First-principles data

Ru₄Ir (10-11) (R-3m, #166), 6.9 Å thick layer
functional: r2SCAN+SOC
electronic density of states near the Fermi level (within about 0.2 eV): 1.280 states/eV per atom